DFT-HSE06 predicts that the hexagonal AlCuZr (112̄0) surface (P6̄m2, hexagonal) (4.2 Å thick film) has a calculated bandgap energy of 0.0 eV.
DFT-r2SCAN predicts that Sc2SbTe (P4/mmm) has a lattice parameter a of 4.159 Å, a c of 5.875 Å, a D_calc of 5.544 g/cm^3, an average distance from each atom to its closest neighbor of 2.938 Å and a smallest interatomic separation of 2.938 Å.
r²SCAN+D3(BJ)-ATM gives the tetragonal PtK₂RbO₄ (100) surface (I4̄m2, tetragonal) (15.8 Å thick film) a DOS within ~0.2 eV of E_F of 1.448 states/eV per atom.
DFT-PBEsol gives Te substituting for Sb in BaMg2Sb2 (C2/c) (1 in 16) (remark: doubtful) a M_tot per cell of 1 Bohr magnetons.